DFT results

formula; symmetry; functional; result
Hf2GaO4; P2_1/m; r2SCAN; formation energy -3.19 eV per atom
GeMoO5; P-1; r²SCAN+rVV10; "density 5.54 g/cm³; energy above competing phases 35 meV/atom; cohesive energy 5.45 eV/atom"
BiCuC2O6; P2_1/c; r²SCAN+rVV10; volume 12.2 Å³ per atom
xenon(II) bromide; P2_1/c; r²SCAN+rVV10; formation energy -0.06 eV per atom